{"compound": "La6Sb2AsSe3", "space_group": "C2/m", "method": "r2SCAN+rVV10", "Se-4p N(EF) per eV per Se atom": 0.053}